intermetallic MgPdAl6 [P4/mmm, #123]
functional: r2SCAN
ΔEf: -0.19 eV atom⁻¹

delafossite AgFeO2 [R-3m, #166]
functional: HSE06
ΔEf: -1.13 eV atom⁻¹

intermetallic AcMg4Pd2 [P4_2/mnm, #136]
functional: r2SCAN
ΔEf: -0.54 eV atom⁻¹

nickel bismuth sulfide Ni2BiS [P-6m2, #187]
functional: r2SCAN
ΔEf: -0.05 eV atom⁻¹

strontium zirconium nitride Sr4ZrN4 [P-1, #2]
functional: r2SCAN+rVV10
ΔEf: -1.18 eV atom⁻¹

Zr27PTe26 [P-6m2]
functional: r2SCAN
ΔEf: -1.05 eV atom⁻¹

Sr3Tl2Sn [Cmmm]
functional: r2SCAN
ΔEf: -0.58 eV atom⁻¹

silver zinc aluminum selenide AgZn2AlSe4 [I-4, #82]
functional: r2SCAN+rVV10
ΔEf: -0.75 eV atom⁻¹